DFT results

Q: What does PBEsol, with HSE06's band energies give for NaCl-type BaO?
A: The ρ_acoustic/ρ_total for holes, to the nearest 5% is 5 %, the hole transport relaxation time τ_h is 6 fs, the hole mobility along the highest-mobility axis (full matrix elements) is 11 cm²/Vs, the p-type Seebeck coefficient magnitude predicted by that model for 10¹⁸ carriers/cm³ is 590 μV/K, the hole density-of-states effective mass (HSE06 bands) is 3.15 m_0 and the hole weighted mobility μ_w (mobility × DOS mass^(3/2)) is 62 cm²/Vs.

Q: What does PBEsol, with HSE06's band energies give for Cd3 In2 S6 in R3, rhombohedral?
A: The ρ_acoustic/ρ_total for holes, to the nearest 5% is 10 %, the hole transport relaxation time τ_h is 9 fs, the μ_h along c (tetragonal, trigonal or hexagonal) is 27 cm²/Vs, the hole mobility along the highest-mobility axis (full matrix elements) is 27 cm²/Vs, the p-type Seebeck coefficient magnitude predicted by that model for 10¹⁸ carriers/cm³ is 540 μV/K and the hole density-of-states effective mass (HSE06 bands) is 2.07 m_0.

Q: What does PBEsol, with HSE06's band energies give for Al1 Cu2 Ga1 O4 in P-3m1, trigonal?
A: The ρ_acoustic/ρ_total for holes, to the nearest 5% is 20 %, the hole transport relaxation time τ_h is 17 fs, the μ_h along c (tetragonal, trigonal or hexagonal) is 5 cm²/Vs, the hole mobility along the highest-mobility axis (full matrix elements) is 16 cm²/Vs, the p-type Seebeck coefficient magnitude predicted by that model for 10¹⁸ carriers/cm³ is 770 μV/K and the hole density-of-states effective mass (HSE06 bands) is 16.59 m_0.

Q: What does PBEsol, with HSE06's band energies give for Al2CS in P-3m1 (carriers: holes)?
A: The ρ_acoustic/ρ_total for holes, to the nearest 5% is 20 % and the hole density-of-states effective mass (HSE06 bands) is 5.39 m_0.

Task: estimate the PBEsol, with HSE06's band energies result for Ge2 S3 in Pnma, orthorhombic.
Answer: ρ_acoustic/ρ_total for holes, to the nearest 5% 15 %, hole transport relaxation time τ_h 16 fs, hole mobility along the highest-mobility axis (full matrix elements) 65 cm²/Vs, p-type Seebeck coefficient magnitude predicted by that model for 10¹⁸ carriers/cm³ 460 μV/K, hole density-of-states effective mass (HSE06 bands) 1.21 m_0 and hole weighted mobility μ_w (mobility × DOS mass^(3/2)) 53 cm²/Vs

Q: What does PBEsol, with HSE06's band energies give for defect chalcopyrite CdIn2Se4 in I-4, tetragonal?
A: The ρ_acoustic/ρ_total for holes, to the nearest 5% is 5 %, the hole transport relaxation time τ_h is 23 fs, the μ_h along c (tetragonal, trigonal or hexagonal) is 39 cm²/Vs, the hole mobility along the highest-mobility axis (full matrix elements) is 59 cm²/Vs, the p-type Seebeck coefficient magnitude predicted by that model for 10¹⁸ carriers/cm³ is 430 μV/K and the hole density-of-states effective mass (HSE06 bands) is 0.61 m_0.

Task: estimate the PBEsol, with HSE06's band energies result for zinc blende BeS.
Answer: ρ_acoustic/ρ_total for holes, to the nearest 5% 25 %, hole transport relaxation time τ_h 61 fs, hole mobility along the highest-mobility axis (full matrix elements) 140 cm²/Vs, p-type Seebeck coefficient magnitude predicted by that model for 10¹⁸ carriers/cm³ 490 μV/K, hole density-of-states effective mass (HSE06 bands) 1.37 m_0 and hole weighted mobility μ_w (mobility × DOS mass^(3/2)) 220 cm²/Vs

Task: estimate the PBEsol, with HSE06's band energies result for RhAsS in P213.
Answer: ρ_acoustic/ρ_total for holes, to the nearest 5% 5 %, hole transport relaxation time τ_h 84 fs, hole mobility along the highest-mobility axis (full matrix elements) 370 cm²/Vs, p-type Seebeck coefficient magnitude predicted by that model for 10¹⁸ carriers/cm³ 480 μV/K, hole density-of-states effective mass (HSE06 bands) 1.52 m_0 and hole weighted mobility μ_w (mobility × DOS mass^(3/2)) 690 cm²/Vs

Q: What does PBEsol, with HSE06's band energies give for ZnIn2SnO6 in R3?
A: The ρ_acoustic/ρ_total for holes, to the nearest 5% is 15 %, the hole transport relaxation time τ_h is 4 fs, the μ_h along c (tetragonal, trigonal or hexagonal) is 2 cm²/Vs, the hole mobility along the highest-mobility axis (full matrix elements) is 2 cm²/Vs, the p-type Seebeck coefficient magnitude predicted by that model for 10¹⁸ carriers/cm³ is 770 μV/K and the hole density-of-states effective mass (HSE06 bands) is 14.30 m_0.

Q: What does PBEsol, with HSE06's band energies give for ordered In0.75Al0.25P in P-43m, cubic?
A: The ρ_acoustic/ρ_total for holes, to the nearest 5% is 20 %, the hole transport relaxation time τ_h is 43 fs, the hole mobility along the highest-mobility axis (full matrix elements) is 110 cm²/Vs, the p-type Seebeck coefficient magnitude predicted by that model for 10¹⁸ carriers/cm³ is 490 μV/K, the hole density-of-states effective mass (HSE06 bands) is 1.29 m_0 and the hole weighted mobility μ_w (mobility × DOS mass^(3/2)) is 160 cm²/Vs.

Q: What does PBEsol, with HSE06's band energies give for 2H-CuScO2?
A: The ρ_acoustic/ρ_total for holes, to the nearest 5% is 10 %, the hole transport relaxation time τ_h is 8 fs, the μ_h along c (tetragonal, trigonal or hexagonal) is 1 cm²/Vs, the hole mobility along the highest-mobility axis (full matrix elements) is 6 cm²/Vs, the p-type Seebeck coefficient magnitude predicted by that model for 10¹⁸ carriers/cm³ is 750 μV/K and the hole density-of-states effective mass (HSE06 bands) is 14.60 m_0.

Q: What does PBEsol, with HSE06's band energies give for MgCd3Se4 in I-42m (carriers: holes)?
A: The ρ_acoustic/ρ_total for holes, to the nearest 5% is 10 % and the hole density-of-states effective mass (HSE06 bands) is 1.18 m_0.